Simulation summary

formula & symmetry & case & theory & result \\
\hline
AuO$_2$Pt & #10 & under uniaxial strain of -2% in the [001] direction & DFT (r2SCAN) & density of states within about 0.2 eV of the Fermi level 0.364 states/eV per atom; energy relative to the unstrained cell 2.766 meV/atom; uniaxial stress, positive in tension -2.720 GPa \\
C12H36Cl12O6S6Tc3 & P-1 & - & r2SCAN+rVV10 & largest spin moment on one atom 2.239 μB \\
CuFe$_2$Ni$_2$Ru & #5 & up-up-down spin configuration & hybrid DFT (HSE06) & magnetic moment 0.51 μB per atom \\
ordered ZnSe$_{0.5}$S$_{0.5}$ & #26 & - & DSH & calculated smallest direct gap 3.232 eV; median energy of the optical transitions 7.459 eV \\